r²SCAN predicts that Au<sub>4</sub>Ni [R-3m] (remark: the magnetic order is undecided) has a total magnetic moment per atom of 0.18 μ_B/atom.
r²SCAN predicts that YBa<sub>3</sub>N<sub>3</sub> [P2<sub>1</sub>/m] has a total magnetic moment per atom of 0.00 μ_B/atom.